We ran r²SCAN+rVV10 on the reaction AlCl3* + DME(g) → AlCl3(DME)* (DME = 1,2-dimethoxyethane) at a top Al atom (originally bonded to 3 O) on bare (0001) face of alpha-phase Al$_2$O$_3$ (1.37 nm² cell) (remark: not checked against measurements; a state may be metastable) and found that its reaction energy of the ligand's uptake is 0.58 eV.

When an O atom (bonded to 3 In; 2.82 Å from the defect) at an O vacancy with one H 2.8 Å away (charge -1; as H on metal; the missing O was bonded to 3 In; the metals nearest to the vacant site are In at 1.6 Å, In at 1.8 Å, In at 2.3 Å, In at 3.2 Å and Ga at 3.6 Å) in amorphous In-Ga-Zn oxide (In:Ga:Zn = 3:1:1) is calculated with DFT-r2SCAN (remark: not checked against measurements; a learned potential made the glass; it may ionize in a larger cell; metals trap two of the electrons, and in HSE06 such forms are almost never as stable as charge +1; without the cell's charged background, about 0.2 eV higher per unit of positive charge; with the core hole its sign may differ), the O 1s XPS binding energy shift (initial-state approximation) referenced to the mean of all O sites in the defect-free film is -0.42 eV and the initial-state O 1s core-level binding energy shift relative to the same atom in the defect-free structure is 0.25 eV.

When the gas-phase oxidative addition W(CO)5 + HBr → WHBr(CO)5 is calculated with ωB97M-V//ωB97X-D3(BJ) (remark: this method missed its lab check on activation energies; part of the path wasn't followed, so the barrier may be higher), the enthalpy of the singlet transition state for step 1 of 2 relative to the separated reactants at 298 K is -57.7 kJ/mol.

We ran r²SCAN+rVV10//rev-vdW-DF2 on the reaction Al(C2H5)3* → Al(C2H5)2* + C2H5* on Al-terminated γ-TiAl(110) precovered with 3.7 N(CH3)2 per nm² (1.37 nm² cell) (remark: the same calculation in rev-vdW-DF2 missed its lab check on clean surfaces' barriers; the barrier may be far too high, as the path may not begin at the reactant's lowest pose; the layer rearranges into a higher form than its reference, and a lower one may exist; getting through the layer probably has a higher barrier; the slab's lower magnetic state isn't used) and found that its apparent activation barrier, referenced to the gas-phase reactant is 0.04 eV.

When ZrO$_2$ [#14] (baddeleyite structure, axes a < b < c, β = 99°, in tension along [010], other stresses relaxed) is calculated with DFT-r2SCAN, the transverse strain ε_[100] under an applied tensile strain of 1% is -0.5 %, the transverse strain ε_[100] under an applied tensile strain of 2.5% is -1.2 %, the transverse strain ε_[100] under an applied tensile strain of 5% is -2.2 %, the transverse strain ε_[100] under an applied tensile strain of 7.5% is -3.3 %, the transverse strain ε_[100] under an applied tensile strain of 8.8% is -3.7 % and the transverse strain ε_[100] under an applied tensile strain of 10% is -4.2 %.

When Ta on the Ga site (Ta$_\text{Ga}$) in cubic GaP (charge 0, spin 1, about Td symmetry, nucleus: Ga with 4 P at 2.36 Å, 7.72 Å from the atom with the most spin, mean of 12 alike) is calculated with PBEsol on HSE06 geometries (remark: the isotropic part lacks core polarization), the gallium-69 contact hyperfine constant is 4.34 MHz and the Ga-69 dipolar hyperfine constant A$_{dip}$ (A∥ = A$_{iso}$ + 2A_dip) is 0.20 MHz.

We ran transition-state theory on HSE06//r²SCAN+rVV10 with r²SCAN+rVV10's prefactor on Sb/1T-SnS$_2$ monolayer (single adatom) (remark: the same calculation in r2SCAN+rVV10 missed its lab check on barriers; the program warned about an electronic state) and found that its per-path rate constant for hopping in the lowest-barrier direction at 25 °C is 4.3e+10 s⁻¹, its per-path rate constant for hopping in the lowest-barrier direction at 100 °C is 1.3e+11 s⁻¹ and its per-path rate constant for hopping in the lowest-barrier direction at 250 °C is 4.3e+11 s⁻¹.

We ran ωB97M-V/SMD//B3LYP-D4 on the wet-etch step in which HF in water breaks the Ge-O bond of Ge(OH)$_3$-OSiH$_3$ (cluster model of the oxide formed on SiGe) (6 further explicit waters, etchant at 1 mol/L, associative path) (remark: this method missed its lab check) and found that its contribution of the gas-phase electronic energy to Δ‡G at T = 25 °C is -65.0 kJ/mol, its continuum solvation component of the Gibbs free energy barrier at 25 °C is 22.2 kJ/mol, its contribution of the zero-point energy change to the free energy of activation at 25 °C is 17.2 kJ/mol, its thermal enthalpy contribution to the Gibbs free energy of activation at 25 °C is -4.9 kJ/mol and its activation entropy term −TΔS‡ at 25 °C is 67.4 kJ/mol.

When the band of the umbrella of CH3 bonded to Zn (one mode per cell) at the reacting site after the step Zn(CH3)2(g) + H* → ZnCH3* + CH4(g) (at a surface P atom; with one H on each dimer) on In$_{0.5}$Ga$_{0.5}$P(001)-(2×2):H (1.3 nm² cell) is calculated with rev-vdW-DF2 (remark: the product may have lower forms), the harmonic frequency is 1152 cm⁻¹.

We ran HSE06-D3(BJ) on r²SCAN+rVV10 geometries on a bilayer of BiTeI (Te-Bi-I from the bottom) on BiTeI (I-Bi-Te from the bottom) sliding from AcB CaB to AcB AbC stacking (sites lettered from the bottom, anions in capitals) (remark: not checked against measurements) and found that its electrostatic potential step change (top − bottom, in vacuum) is 74.0 mV and its 2D ferroelectric polarization (half the magnitude of the out-of-plane dipole change per area on switching) is 0.328 pC/m.

We ran r²SCAN+rVV10 on the band of the bend of OH bonded to Ga and In (mixed with the C-C stretch of CH3 bonded to C; the higher in wavenumber of 2 such; 2 modes per cell) at the reacting site after the step O-H* + Si(OEt)4 → O-Si(OEt)3* + EtOH on amorphous InGaZnO$_4$ surface carrying 6.9 × 10¹⁴ OH/cm² (1.2 nm² cell) (remark: such values missed their lab check in r2SCAN+rVV10; one small patch, and a learned potential made the glass; the product may have lower forms) and found that its intensity-weighted centroid of the harmonic frequencies is 953 cm⁻¹ and its harmonic frequency ω of the deuterated analog (D for H) is 761 cm⁻¹.

When Zn-doped γ-InSe (space group R3m), 2% Zn on the In sublattice, 3.4×10²⁰ cm⁻³ (bulk layered crystal, periodic array of neutral dopants, site beside 3 Se and 1 In (in its layer's lower half, along z), at the undoped r2SCAN+rVV10 lattice, site symmetry 3m, no spin-orbit coupling) is calculated with LAK on r²SCAN+rVV10 geometries (remark: not checked against measurements; another form is close in energy, and other methods may prefer it), the carrier group velocity at the Fermi surface divided by that of the pristine host band, corrected for the array's zone folding is 0.97, the fraction of spectral weight remaining in the unfolded band at the Fermi surface (FS) is 81 %, the contribution of zinc orbitals to the band on the Fermi surface (FS) is 3.0 % and the projection of the pristine host band onto the atom the dopant replaces, at the Fermi surface is 0.6 %.

When a complex of Be on the Si site and As on the Si site (Be$_\text{Si}$–As$_\text{Si}$) in 4H-SiC (4H polytype, charge -1, on the Si site with 4 C at 1.89 to 1.90 Å, atom: As with 4 C at 1.88 to 1.95 Å, part of the defect) is calculated with HSE06 ΔSCF on r²SCAN geometries (remark: such values missed their lab check), the As 3d XPS chemical shift vs. As on the Si site (q = +1) is -0.97 eV.

We ran r²SCAN+rVV10 on the etch step (*Ge)2(*GeH)Ge(OH) + H2O(g) + NH3(g) → (*Ge)(*GeH)Ge(OH)2 + *GeH + NH3(g) (H2O breaking the Ge-Ge back bond, with NH3 as the proton's relay) on Ge(100)-2×1 with the dangling bond of every dimer atom saturated by one H (1.28 nm² cell) (remark: this method missed its lab check on barriers; a barrierless path may exist) and found that its ΔE‡ relative to the adsorbed reactants is 1.77 eV, its E$_{TS}$ (relative to separated reactants) is 0.68 eV and its ΔE‡_rev (adsorbed products → TS) is 0.73 eV.

When H on NiSi$_2$(111), Si-terminated and precovered with 2.6 Si adatoms/nm² (1.15 nm² cell) is calculated with rev-vdW-DF2 (remark: this method missed its lab check on clean surfaces), the H$_2$(g)-referenced formation energy is -0.38 eV and the change in adsorbate binding energy from the clean surface (positive = weakened, negative = strengthened) is -0.10 eV.

We ran r²SCAN+rVV10 on polar orthorhombic (Pca21) HfO2 with La on 6.25% of the cation sites and compensating vacancies on 1.56% of the O sites ((001) film at -2% biaxial strain, one quasi-random Hf30La2O63 cell, lowest unconstrained path found for polarization reversal in 32 formula units) (remark: not checked against measurements) and found that its ferroelectric switching energy barrier is 31.2 meV per formula unit.

When gas-phase ligand exchange between NiCl$_2$ and Ga(CH$_3$)$_3$ to form Ni(CH$_3$)Cl and Ga(CH$_3$)$_2$Cl is calculated with CCSD(T)//ωB97X-D3(BJ) (remark: not checked against measurements), the enthalpy change from reactants to products at 298 K is 10.7 kJ/mol.

When the cleavage of adsorbed SiH$_3$Cl to adsorbed SiH$_2$Cl plus adsorbed H on Ru/Si-terminated CsCl-type RuSi(110) precovered to 3.1 PF$_3$ per nm² (0.97 nm² cell) is calculated with RPBE//rev-vdW-DF2, the reverse activation barrier from the separately adsorbed products is 0.39 eV, the apparent activation barrier, referenced to the gas-phase reactant is -0.02 eV and the difference in gas-referenced transition-state energy between the covered and clean surfaces (covered − clean) is 0.52 eV.

We ran PW6B95-D3(BJ)//ωB97X-D3(BJ) on the gas-phase abstraction reaction Al(CH$_3$CH(CH$_3$)O)(CH$_3$)$_2$ + CF$_3$ → Al(CH$_3$C(CH$_3$)O)(CH$_3$)$_2$ + CHF$_3$ and found that its enthalpy change from reactants to products at 298 K is -59.8 kJ/mol.

When CH$_2$(ads) → CH(ads) + H(ads) on RuAl(110) with mixed Al/Ru termination is calculated with optB88-vdW//rev-vdW-DF2 (remark: the same calculation in rev-vdW-DF2 missed its lab check), the activation barrier relative to the adsorbed reactant is 0.26 eV.

We ran r²SCAN+rVV10 on NH$_2$ adsorbed on silicon (100)-(2×1) terminated with one Br per dimer atom (coverage 0.85 per nm², intact) (remark: at best metastable, as a reacted form is lower in r2SCAN+rVV10; a bond of the surface opens) and found that its Q$_{Bader}$(adsorbate), net is -0.77 e, its vacuum energy level shift on adsorption is -0.15 eV and its absolute Hirshfeld spin moment of the adsorbate is 0.00 μB.

When P ingress at the Si-terminated (011) face of PtSi (axes b < a < c, 1.3 P atoms/nm², from its most stable site up to 2.37 Å deep to that 2.37 to 4.73 Å deep) is calculated with r²SCAN+rVV10 on rescaled rev-vdW-DF2 geometries (remark: not checked against measurements; metastable, as a structure with a displaced host atom lies over 1 eV lower; the saddle leads to a state with a displaced host atom; not the effective barrier, as the route passes a lower minimum that would trap the atom), the energy of the saddle point relative to the starting site, without zero-point energy is 2.01 eV.

We ran r²SCAN+rVV10 with PBEsol's Born charges and ε∞ on perovskite KTaO3 with 2 Na for K in 8 formula units (one quasi-random cell, stress-free, space group P4/mmm, pseudocubic axes a ≤ b ≤ c, single domain at 0 K and fixed strain) (remark: this method missed its lab check; its symmetry isn't settled; the soft mode is very sensitive to the pseudopotentials) and found that its ΔD/(ε$_0$ ΔE) along c between E = ±1 MV/cm is 154, its change in c-axis polarization from 0 to 1 MV/cm is 13.52 μC/cm2 and its dielectric energy density at an applied field of 1 MV/cm in the c direction is 5.14 J/cm³.

We ran DFT-r2SCAN on an interstitial Cl atom (Cl$_\text{i}$) in cubic BAs (charge +1) and found that its minimum chlorine–boron separation r$_{min}$ is 1.77 Å, its minimum chlorine–arsenic separation r$_{min}$ is 2.09 Å, its distance between Cl and its 2nd closest neighboring B atom is 2.49 Å and its distance between Cl and its 2nd closest neighboring As atom is 2.52 Å.

We ran rev-vdW-DF2//r²SCAN+rVV10 on the reaction H2(g) + CH3* → H* + CH4(g) (exchange with a surface group; the molecule's H atom bonds to the surface group's C atom, and the rest of the molecule stays on the surface) at a surface Ga atom on otherwise clean GaSb(110) (a neighbouring Sb bears H, 1.58 nm² cell) (remark: not checked against measurements) and found that its forward reaction barrier from the adsorbed state is 1.44 eV, its TS energy vs. separated reactants is 1.38 eV, its ΔE‡_rev (adsorbed products) is 1.62 eV and its overall energy barrier including desorption (largest rise from any state to a later one) is 1.44 eV.

We ran a mean-field microkinetic model on r²SCAN+rVV10//rev-vdW-DF2 (worse than guessing on published processes) on thermal ALD of Ir on Ir(111) from Ir(Me-amd)(CO)2, then chd (doses: 10 Pa for 2 s then 100 Pa for 10 s, with 5 s purges, Me-amd: N,N'-dimethylacetamidinate, chd: 1,3-cyclohexadiene) (remark: this model missed its lab check; the model has no sink for the precursor's carbon, so any that stays limits growth; no growth of Ir, with solid C favoured; that may be false, as this functional puts deposition too far uphill; not yet steady) and found that its net growth per cycle of iridium at a deposition temperature of 300 °C is 0.071 atoms/nm².

We ran RPBE//r²SCAN+rVV10 on the ligand transfer F* + SiCl4 → Cl* + SiFCl3, which hands Cl to a top Li atom (originally bonded to 5 F) on (100) facet of LiF (1.18 nm² cell) (remark: r2SCAN+rVV10 missed its lab check on barriers; a higher saddle may lie on the way; a lower path may exist; the saddle covers only a later part of the step) and found that its intrinsic barrier from the adsorbed state is 1.06 eV, its E$_{TS}$ relative to the separated reactants is 1.33 eV and its overall barrier including desorption (largest rise from any state to a later one) is 1.33 eV.

We ran r²SCAN with a full core hole on an O atom (of a hydroxyl; neighbours In at 2.08 Å (which has 5 O), In at 2.10 Å (5 O); H at 0.997 Å; 1.0 Å from the defect) at interstitial H (charge +1; as a hydroxyl; nearest metals Zn at 2.5 Å, In at 2.6 Å, In at 2.7 Å, In at 3.1 Å and Zn at 3.1 Å) in amorphous In-Zn oxide (In:Zn = 2:1) (1 eV broadening, energy scale calibrated to ZnO's measured peak) (remark: such values missed their lab check; a learned potential made the glass; includes a lasting rearrangement of the glass) and found that its E$_{onset}$ (O K-edge, σ = 0.25 Mb) is 532.39 eV, its center of gravity of the O K-edge absorption from 528 to 548 eV is 539.60 eV, its X-ray absorption peak energy E$_p$ (O K edge, 1st of 2 peaks) is 533.7 eV and its energy of the 2nd of 2 peaks in the O K-edge XANES is 540.3 eV.

When inward diffusion of F at the Mo/Si-terminated tetragonal MoSi2(110) surface (the most weakly bound atom of an adsorbed layer of 9.3 F atoms/nm² (5 per cell), with the others left on the surface, from its most stable site on the surface to that 2.15 to 4.3 Å deep) is calculated with BEEF-vdW on rescaled rev-vdW-DF2 geometries (remark: not checked against measurements; metastable, as a structure with a displaced host atom lies lower; a lower route may have been missed; the saddle leads to a state with another adatom moved; not the effective barrier, as the route passes a lower minimum that would trap the atom), the energy of the saddle point relative to the starting site, without zero-point energy is 4.77 eV.

When a complex of an O vacancy and Sn on the Ga site (V$_\text{O}$–Sn$_\text{Ga}$) in beta-Ga$_2$O$_3$ [#12] (on the Ga site with 6 O neighbours at a mean 2.00 Å and the O site with 4 Ga neighbours at a mean 2.01 Å, net spin 1 μB at charge +2 and 0 μB at charge +1, in a metastable form at charge +2 and +1) is calculated with DD-r²SCAN (remark: one charge is never the lowest (negative U); the pair isn't bound at some charges; the host also self-traps holes; such values missed their lab check), the vertical transition energy for radiative hole capture, initial charge state +1 is 1.89 eV and the vertical absorption energy for exciting a valence band electron to the defect at charge +2 is 4.53 eV.

We ran harmonic transition-state theory on rev-vdW-DF2 on Al(CH$_3$)$_3$* → Al(CH$_3$)$_2$* + CH$_3$* over CoAl(110) terminated by Al and Co, CO precoverage 6.6 nm⁻² (0.91 nm² cell) (remark: this method missed its lab check on clean surfaces' barriers; an adsorbed state may be short-lived; the layer rearranges into a higher form than its reference, and a lower one may exist; no saddle, as the path falls straight to the products; DFT didn't follow the whole path) and found that its log₁₀ of the forward rate constant k$_f$ (s⁻¹) at 200 °C is 11.0, its log₁₀ of the forward rate constant k$_f$ (s⁻¹) at 300 °C is 11.1 and its log₁₀ of the forward rate constant k$_f$ (s⁻¹) at 400 °C is 11.1.

We ran DFT-HSE06 on La on the Ga site (La$_\text{Ga}$) in wurtzite GaN (charge +1, 1 unpaired electron) (remark: rough, as its electronic state depends on the k-points) and found that its on-site IFC of La (softest axis) is 14.5 eV/Å², its middle eigenvalue of the on-site force-constant matrix of La is 15.3 eV/Å² and its La self-force constant along the stiffest principal axis is 17.7 eV/Å².